DFT results

r2SCAN gives Zr2RhAu [Amm2] a bulk modulus B_0 of 156 GPa. r2SCAN+rVV10 gives C12H12O3 [P-1] an E above hull of 193 meV atom⁻¹, an energy of cohesion of 5.02 eV per atom and a crystal density of 1.44 g/cc. r2SCAN gives CaRh4P3 [P4/mmm] an EFG tensor eigenvalue V_zz for Ca of -1.13 ×10²¹ V/m², a Ca-site field-gradient asymmetry parameter of 0.00, a modulus of the calcium nuclear quadrupole coupling e²Qq/h of 1.12 MHz, a highest NQR transition frequency for Ca of 0.239 MHz, an EFG tensor eigenvalue V_zz for Rh of 1.07 ×10²¹ V/m² and a Rh-site field-gradient asymmetry parameter of 0.36. HSE06 gives Cu2HgCl4 [P-42m] a calculated lowest direct bandgap of 1.48 eV, a calculated E_g^SOC of 1.45 eV and a calculated smallest same-k valence-to-conduction gap with SOC of 1.45 eV. r2SCAN predicts that Mn4InGeC2 [P-6m2] has a maximum ρλ over the transport axes of 80.3 ×10⁻¹⁶ Ω m². r2SCAN gives TlIn2GaF6 [R-3] a minimum gallium–fluorine bond distance d_min of 1.91 Å, a minimum indium–fluorine bond distance d_min of 2.48 Å and a minimum thallium–fluorine bond distance d_min of 2.84 Å. r2SCAN+rVV10 predicts that argentic fluoride [Pbcn] has a number of electrons in occupied 4d states per Ag atom of 9.3, a VBM-referenced center of mass of the occupied Ag 4d partial DOS of -2.38 eV, a number of electrons in occupied 2p states per F atom of 5.6 and a VBM-referenced center of mass of the occupied F 2p partial DOS of -3.29 eV. r2SCAN gives Rh3AgIn4 [R-3m] an imaginary dielectric function ε_2 (interband only) at 0.5 eV of 90, an imaginary dielectric function ε_2 (interband only) at 0.75 eV of 77, an imaginary dielectric function ε_2 (interband only) at 1 eV of 33, an imaginary dielectric function ε_2 (interband only) at 1.25 eV of 17, an imaginary dielectric function ε_2 (interband only) at 1.5 eV of 12 and an imaginary dielectric function ε_2 (interband only) at 2 eV of 9.9. r2SCAN gives MnAl2 [Pnma] an imaginary dielectric function ε_2 (interband only) at 0.5 eV of 62, an imaginary dielectric function ε_2 (interband only) at 0.75 eV of 46, an imaginary dielectric function ε_2 (interband only) at 1 eV of 36, an imaginary dielectric function ε_2 (interband only) at 1.25 eV of 36, an imaginary dielectric function ε_2 (interband only) at 1.5 eV of 30 and an imaginary dielectric function ε_2 (interband only) at 2 eV of 24. r2SCAN predicts that YNiSn2 [Pnma] has a N(E_F) of 0.33 per eV per atom. r2SCAN+U predicts that LiMnInCl6 [P4_2nm] has an electron DOS mass m_de of 0.73 m_0, an effective DOS N_c (T = 300 K) of 1.6e+19 cm⁻³, an energy difference from the first conduction band to the next with the same spin of 0.11 eV, a valence-band hole effective mass of 16 m_0, a density of states effective mass of holes of 14 m_0 and an effective DOS N_v (T = 300 K) of 1.3e+21 cm⁻³. r2SCAN predicts that Na2BaSiO4 [I-42m] has an avg. Bader vol. (Na) of 8.3 Å³, an avg. Bader vol. (Ba) of 24.5 Å³, an avg. Bader vol. (Si) of 2.9 Å³ and an avg. Bader vol. (O) of 17.1 Å³. r2SCAN+rVV10 gives Y2CClF [P3m1] an average net Bader charge per Y atom of 1.97 e, an average net Bader charge per C atom of -2.29 e, an average net Bader charge per Cl atom of -0.79 e and an average net Bader charge per F atom of -0.85 e. r2SCAN predicts that Ca2Cu4SnAs3 [P-4m2] has a D(E_F) with spin-orbit interaction of 0.28 per eV per atom. r2SCAN+U+rVV10 gives LiTl2MnI6 [P-1] a minimum manganese–iodine bond distance d_min of 2.76 Å, a minimum lithium–iodine bond distance d_min of 2.83 Å and a minimum thallium–iodine bond distance d_min of 3.43 Å. r2SCAN gives ScAl2 [P6_3/mmc] a ħω_p (intraband, unscreened) of 4.06 eV, a lowest of the three principal unscreened plasma energies of 3.95 eV, a ħω of the lowest plasmon of 15.09 eV, a plasmonic FOM (−Re ε/Im ε) at 633 nm of 0.02, a total solar absorptance of an opaque surface of 40 % and a fraction of daylight transmitted by a 10-nm-thick film of 18 %.